At the r²SCAN level, monoclinic RhAu<sub>2</sub>MgO<sub>4</sub> [P2/m] shows a crystallographic density D<sub>x</sub> of 9.82 g/cm^3, an energy above the convex hull of competing phases of -33 meV atom⁻¹ and a density of states at the Fermi energy of 0.59 per eV per atom.
At the r²SCAN+rVV10 level, monoclinic NbZrSe<sub>4</sub> [P2/m] shows a formation enthalpy of -1.2 eV atom⁻¹.
According to r²SCAN, trigonal Al<sub>5</sub>Ni<sub>4</sub>Si [P3m1] has a cell volume per atom of 13 Å^3/atom.
According to GGA-PBE, Cs6PdPt2 [Immm] has a magnetic moment of 0.0 μB per atom.
At the r²SCAN level, LiMg2AlF8 [Cmm2] shows a cell volume per atom of 10 Å^3/atom.
At the r²SCAN level, tetragonal TcSn<sub>2</sub>O<sub>6</sub> [P4<sub>2</sub>/mnm] shows a crystallographic density D<sub>x</sub> of 6.74 g/cm^3, an energy above the convex hull of competing phases of 24 meV atom⁻¹ and a cohesive energy of the solid of 5.09 eV atom⁻¹.
At the r²SCAN+rVV10 level, monoclinic Ag<sub>2</sub>NaSbS<sub>3</sub> [Cc] shows a cell volume per atom of 22 Å^3/atom.
According to PBE+U, hexagonal RuCrBa<sub>2</sub>O<sub>6</sub> [P6<sub>3</sub>mc] has a crystallographic density D<sub>x</sub> of 6.34 g/cm^3.